First-principles data

Formula; Symmetry; Case; Theory; Remark; Result; experimental value
α-Zn3P2; P42/nmc; neutral Li interstitial, 40-atom cell, P-rich; DFT (PBEsol); doubtful: it includes the strain energy of another functional's geometry; formation energy -0.68 eV; -
ScVSi2; No. 31; -; TPSS; doubtful: it includes the strain energy of another functional's geometry; formation energy -0.64 eV per atom; -
HfSeTe; No. 156; -; optB86b-vdW; -; volume 27.4 Å³ per atom; -
TaNbSe2Te2; No. 8; 2D sheet, number of layers: 1; PBE+D3(BJ); -; formation energy -0.47 eV per atom; -
Cs4SnPb3I12; No. 6; -; DFT (PBE); -; "density 4.815 g/cm³; mean distance to the nearest neighbour 3.352 Å; lattice constant a 10.89 Å; lattice constant b 4.872 Å; lattice constant c 18.16 Å; β of the conventional cell 90.15 °"; -
rock salt YSb; No. 225; (001) surface plane, 12.2 Å thick; r2SCAN+rVV10; doubtful: it includes the strain energy of another functional's geometry; surface energy 0.72 J/m²; -
SnGeSSe; No. 6; neutral vacancy on the sulfur sublattice (next to 1 Ge and 2 Sn), 32-atom cell, μi = μi(pure element); vdW-DF2; doubtful: it includes the strain energy of another functional's geometry; formation energy 1.78 eV; -
In2GaAl2As5; No. 8; -; PW91; doubtful: it includes the strain energy of another functional's geometry; formation energy -0.38 eV per atom; -
Al2TeSe; -; chlorine atom occupying a selenium lattice site in a sheet, site fraction 1/9; DFT (PBEsol); -; "net spin moment of the cell 1 μB; largest spin moment on one atom 0.024 μB"; -
WMo2; P-3m1; (0001) surface, 10.9 Å film; r2SCAN+rVV10; -; density of states within about 0.2 eV of the Fermi level 0.622 states/eV per atom; -
Mg2CdZnO4; No. 25; neutral vacancy on the zinc sublattice, cell size N_atoms = 32; r2SCAN meta-GGA; doubtful: the moment doesn't fit the electron count, so bands are partly filled on this k-mesh; "net spin moment of the cell 1.85 μB; largest spin moment on one atom 0.203 μB"; -
HfZr5N8; No. 166; -; DFT (PBE); doubtful: it includes the strain energy of another functional's geometry; energy of mixing from Hf3N4 and Zr3N4 in the Fd-3m structure -3.221 meV/atom; -
Sn3S2Se4; No. 12; 2D sheet, 2 layers thick; PBE+D3(BJ); -; hole mass (harmonic mean over directions) 0.348 m_e; -
MgZn3O4; No. 156; manganese atom occupying a zinc lattice site (site 3 of 3), site fraction 1/12; r2SCAN meta-GGA; -; "lattice constant a 3.259 Å; lattice constant c 10.39 Å; mean distance from the doped site to its 4 nearest neighbours 2.039 Å; change in volume per atom 0.713 %"; -
Mo2SSe3; No. 8; -; PBE+D3(BJ); doubtful; electron effective mass 0.58 electron masses; -
hexagonal La2O3; P-3m1; (0001) surface, 6.0 Å film; DFT-LDA; -; electron affinity 2.06 eV; La2O3 (P-3m1): electron affinity = 1.9 eV
Cs2MoTlF6; No. 225; (110) surface plane, 10.1 Å thick; r2SCAN+D3(BJ); -; magnetic moment 0.30 μB per atom; -
HfTiSi2; Pmc21; -; DFT (PBEsol); -; density of states within about 0.2 eV of the Fermi level 0.285 states/eV per atom; -
Ba2ScTaO6; No. 25; neutral interstitial hydrogen, 30-atom cell, μi = μi(pure element); DFT (PBE); -; formation energy 0.85 eV; -
Zn4HfSnO8; No. 216; -; DFT (PBEsol); -; formation energy -1.87 eV per atom; -
In2Bi; No. 187; -; DFT (PBE); -; "density of states within about 0.2 eV of the Fermi level 0.460 states/eV per atom; mean Fermi velocity 10.10 10⁵ m/s"; -
hcp Ag; -; zinc substitutional, site fraction 1/36; DFT (PBE); doubtful: it includes the strain energy of another functional's geometry; substitution energy -0.28 eV; -
TiMo2ReS8; No. 25; -; PBE+D3(BJ); -; volume 17.1 Å³ per atom; -
Mg3Cu5; No. 21; -; EAM (force field); -; volume 16.0 Å³ per atom; -
γ-AlH3; -; (010) surface plane, 3.7 Å thick; DFT (PBE); -; "distance between the film's outermost nuclei 2.424 Å; shortest distance between two atoms 1.591 Å"; -
Cd2HgS2Se; No. 156; -; PET-MAD-S 1.6 (machine-learned potential); -; volume 26.8 Å³ per atom; -
Pb5S4Se; Immm; (010) surface, 5.9 Å film; revTPSS; -; electron affinity 2.78 eV; -
RbBr; No. 71; +3% biaxial strain in the (110) plane; MS2; -; "calculated widest gap near the Fermi level 4.723 eV; calculated gap between filled and empty levels 4.723 eV"; unstrained RbBr (rocksalt, Fm-3m): band gap = 7.4 eV
MnP-type NiSi; No. 62; (100) surface plane, 7.7 Å thick; DFT (PBEsol); -; work function 4.90 eV; NiSi (Pnma): work function = 4.84 eV (approximate value)
TaNbMo2Al12; No. 47; tungsten atom occupying a molybdenum lattice site, site fraction 1/4; r2SCAN meta-GGA; -; "lattice constant a 3.756 Å; lattice constant b 7.747 Å; lattice constant c 8.395 Å; mean distance from the doped site to its 12 nearest neighbours 2.776 Å; change in volume per atom -0.044 %"; -
ZrTiGe2Si2; No. 5; aluminum atom occupying a silicon lattice site (10-fold site), 25% Al-doped; DFT (PBE); -; density of states within about 0.4 eV of the Fermi level 0.448 states/eV per atom; -
ZnGa2S4; -; (101)-oriented slab, thickness ≈ 9 Å, indices referred to the ordered cell, Te substituted for the outermost S; DFT (PBEsol); -; electron affinity 3.92 eV; -